ordered CdS₀.₇₅Se₀.₂₅ (P3m1), S_Se[0], 32-atom simulation cell, with respect to the elemental phases | PBEsol | defect formation energy: -0.16 eV
Hf₂Si (I4/mcm), Hᵢ[0], 24-atom supercell, Si-rich conditions | LDA | defect formation energy: -1.12 eV
BaPbF₆ (R3̄m), v_F[0], +1.6% biaxial (0001) strain, 24-atom supercell, elemental reference states | PBEsol | defect formation energy: 2.82 eV
MgO (Fm3̄m), Liᵢ[0], 54-atom supercell, O-rich conditions | RPBE+D3 (remark: doubtful: it includes the strain energy of another functional's geometry) | defect formation energy: 5.65 eV